Simulation summary

According to LDA, Ca2SiTe4 (space group P2/m, #10) (remark: doubtful: it includes the strain energy of another functional's geometry) has an energy relative to the Cmmm ordering of 129.1 meV atom⁻¹.